## tetragonal Mg2TiRh4Ge (space group P4/mmm)
DFT (r2SCAN) results
elastic constant (C11): 287 GPa
elastic constant (C12): 115 GPa
elastic constant (C13): 141 GPa
elastic constant (C33): 252 GPa
elastic constant (C44): 82.2 GPa
elastic constant (C66): 91.8 GPa

## rhombohedral CoSnF6 (space group R-3)
r2SCAN+U results
elastic constant (C15): -3.2 GPa

## monoclinic Li3Gd(BO3)2 (space group P2_1/c)
DFT (r2SCAN) results
elastic constant (C46): -0.3 GPa

## monoclinic Ba2AgAl3 (space group Cm)
DFT (r2SCAN) results
elastic constant (C44): 6.2 GPa
elastic constant (C55): 19.8 GPa
elastic constant (C66): 27.6 GPa
elastic constant (C15): -9.1 GPa
elastic constant (C25): 6.6 GPa
elastic constant (C35): 0.7 GPa